We ran r²SCAN on substitutional chlorine on the sulfur site (ClS) (next to 2 Hf and 1 Zr) in a sheet of ordered Hf₀.₅Zr₀.₅STe (1-in-12 replacement) (remark: doubtful) and found that its workfunction is 4.7 eV.
We ran rev-vdW-DF2 on a free-standing 2D crystal of AlCl₂FeO₂ (Pmm2) (1L) (remark: not the ground state; doubtful) and found that its workfunction is 6.6 eV.
We ran r²SCAN on the (11-20) surface of SbAs (R3m) (18.3 Å film) and found that its workfunction is 4.7 eV.
We ran WC on the copper (110) surface (Fm-3m) (5.0-Å-thick slab) and found that its workfunction is 4.5 eV. In the lab, it shows a work function of 4.7 eV (fcc, (110) face).
When the ordered Ta₀.₅Nb₀.₅Ru (110) surface (P4/mmm) (4.3-Å-thick slab) is calculated with PBE, the workfunction is 4.0 eV.
We ran WC on the MoSi₆W₂ (001) surface (C222) (6.6-Å-thick slab) and found that its workfunction is 4.2 eV.
We ran r²SCAN on a free-standing 2D crystal of SSe₅Sn₂Ta (remark: doubtful) and found that its workfunction is 5.7 eV.
When the HfReS₂Te₂ (110) surface (Imm2) (15.8-Å-thick slab) is calculated with PBE, the workfunction is 4.7 eV.